{"formula": "Si", "case": "interstitial silicon, charge -1, spin 1/2, about C2v symmetry, nucleus: Si with 4 Si at 2.35 to 2.37 Å, 2.95 Å from the atom with the most spin, mean of 4 alike", "xc": "PBEsol on HSE06 geometries", "remark": "probably depends on the cell's size; sensitive to the k-mesh", "net spin on the atom (in its Voronoi cell) [electrons]": 0.025}
{"formula": "4H-SiC", "case": "tungsten at an interstitial site, 4H polytype, charge +3, spin 1/2, about Cs symmetry, nucleus: C with 4 Si at 1.77 to 1.90 Å, 4.09 Å from the atom with the most spin, mean of 2 alike", "xc": "r2SCAN on HSE06 geometries", "net spin on the atom (in its Voronoi cell) [electrons]": 0.014}